Nd3Ta2N6 (I4/mmm) was studied in DFT (r2SCAN), where its ΔE$_f$ equals -1.59 eV/atom.

GaMnY (P$\bar{6}$2m) was studied in DFT (r2SCAN), where its ΔE$_f$ equals -0.52 eV/atom.

FeMnZnO$_4$ (C2/c) was studied in r2SCAN+U, where its ΔE$_f$ equals -1.83 eV/atom.

Within r2SCAN+rVV10, GeSb$_2$Te$_4$ (GST124) (R3m) is found to have a ΔE$_f$ of -0.10 eV/atom. As measured, GeSb2Te4 (phase not stated) has a formation enthalpy of -92 kJ/mol.

Within r2SCAN+U+rVV10, V$_2$O$_4$H (Pmc2$_1$) is found to have a ΔE$_f$ of -2.21 eV/atom.

Within r2SCAN+U+rVV10, MnSbF8 (Cmmm) is found to have a ΔE$_f$ of -2.53 eV/atom.

Within r2SCAN+rVV10, HfCuKTe$_3$ (Cmcm) is found to have a ΔE$_f$ of -0.90 eV/atom.

CuC2S2 (P6/mmm) was studied in r2SCAN+rVV10, where its ΔE$_f$ equals 0.05 eV/atom.

BaAgCs$_2$Cl$_6$ (Fm$\bar{3}$m) was studied in DFT (r2SCAN), where its ΔE$_f$ equals -1.91 eV/atom.

HfOF (I4$_1$md) was studied in DFT (r2SCAN), where its ΔE$_f$ equals -3.04 eV/atom.

Within DFT (r2SCAN), MgTiN2 (Fd-3m) is found to have a ΔE$_f$ of -1.56 eV/atom.

Within DFT (r2SCAN), AlP (aluminium phosphide) (P4$_2$/mnm) is found to have a ΔE$_f$ of -0.67 eV/atom. Experimentally, AlP (F-43m) has a formation enthalpy of -160 kJ/mol.

SnCdMg (F$\bar{4}$3m) was studied in DFT (r2SCAN), where its ΔE$_f$ equals -0.10 eV/atom.

Within DFT (r2SCAN), CsAgBr3 (C2/m) is found to have a ΔE$_f$ of -1.05 eV/atom.

Within DFT (PBE), alpha-tungstic oxide (P4/ncc) is found to have a ΔE$_f$ of -2.16 eV/atom. Experiment gives WO3 (monoclinic, P21/c) a formation enthalpy of -842.7 kJ/mol (298 K).

FeRbOF$_2$ (Cm) was studied in r2SCAN+U, where its ΔE$_f$ equals -2.43 eV/atom.

Ni$_4$CoO$_8$P (I$\bar{4}$m2) was studied in DFT (r2SCAN), where its ΔE$_f$ equals -1.47 eV/atom.

LiAuF$_6$ (lithium hexafluoroaurate) (R$\bar{3}$) was studied in DFT (r2SCAN), where its ΔE$_f$ equals -1.64 eV/atom.

ordered Ta$_{1.5}$Nb$_{0.5}$O$_3$ (R$\bar{3}$) was studied in DFT (r2SCAN), where its ΔE$_f$ equals -2.55 eV/atom.

Mn$_5$GeTe$_3$ (P4/nmm) was studied in r2SCAN+rVV10, where its ΔE$_f$ equals -0.42 eV/atom.

Within DFT (r2SCAN), SnRhTiLi (F$\bar{4}$3m) is found to have a ΔE$_f$ of -0.72 eV/atom.

Within r2SCAN+rVV10, SrLu2O2F4 (Pm) is found to have a ΔE$_f$ of -4.06 eV/atom.

Within PBE+U, Mg5CoO6 (C2/m) is found to have a ΔE$_f$ of -2.65 eV/atom.

Within r2SCAN+U, FeF$_3$ (iron trifluoride) (Cmcm) is found to have a ΔE$_f$ of -2.63 eV/atom. In experiments on FeF3 (R-3c), the formation enthalpy is -1041.8 kJ/mol (powder, 298.15 K, gas equilibrium measurements).

Tl2SrSiS4 (Ama2) was studied in DFT (PBE), where its ΔE$_f$ equals -0.94 eV/atom.

Within DFT (r2SCAN), Fe$_3$MnW$_2$ (P6$_3$/mmc) is found to have a ΔE$_f$ of 0.14 eV/atom.

ordered Mg$_{0.25}$Zn$_{0.75}$Se (P$\bar{4}$3m) was studied in hybrid DFT (HSE06), where its ΔE$_f$ equals -1.00 eV/atom.

Within r2SCAN+rVV10, Eu$_2$PO$_3$N (C2/m) is found to have a ΔE$_f$ of -2.62 eV/atom.

ZrMn2N (P4/mmm) was studied in r2SCAN+rVV10, where its ΔE$_f$ equals -0.96 eV/atom.

Within r2SCAN+U, Fe$_2$MgF$_7$ (P1) is found to have a ΔE$_f$ of -2.94 eV/atom.

RbBiMgNiO6 (P312) was studied in r2SCAN+rVV10, where its ΔE$_f$ equals -1.52 eV/atom.

Mo$_2$FeKO$_8$ (P$\bar{3}$m1) was studied in DFT (r2SCAN), where its ΔE$_f$ equals -2.08 eV/atom.